[DFT (PBEsol)] BaPt3Si2 (P6/mmm): bulk modulus = 143 GPa
[SevenNet-0 (machine-learned potential)] Na2AgBi (Cmcm): bulk modulus = 21 GPa
[DFT (PBEsol)] Ta2Al3Pb (Fmmm): bulk modulus = 102 GPa
[DFT (PBEsol)] Nb3MoCo2 (Fmm2): bulk modulus = 232 GPa